{"formula": "rhombohedral potassium niobate (KNbO3)", "sg": "R-3", "xc": "DD-RSH-CAM with spin-orbit coupling", "calculated excess of the least direct gap over the band gap by DD-RSH-CAM [eV]": 0.11}
{"formula": "orthorhombic Cl2InTl", "sg": "Pmmn", "xc": "DD-RSH-CAM with spin-orbit coupling", "calculated excess of the least direct gap over the band gap by DD-RSH-CAM [eV]": 0.04}
{"formula": "trigonal Ag3KS2", "sg": "P-3m1", "xc": "DD-RSH-CAM with spin-orbit coupling", "calculated excess of the least direct gap over the band gap by DD-RSH-CAM [eV]": 0.30}
{"formula": "monoclinic Cs2FNbO3", "sg": "Cm", "xc": "DD-RSH-CAM with spin-orbit coupling", "calculated excess of the least direct gap over the band gap by DD-RSH-CAM [eV]": 1.04}
{"formula": "monoclinic scandium oxyiodide (ScOI)", "sg": "C2/m", "xc": "DD-RSH-CAM with spin-orbit coupling", "calculated excess of the least direct gap over the band gap by DD-RSH-CAM [eV]": 0.44}
{"formula": "Sn2(BO3)Cl", "sg": "P321", "xc": "DD-RSH-CAM with spin-orbit coupling", "calculated excess of the least direct gap over the band gap by DD-RSH-CAM [eV]": 0.18}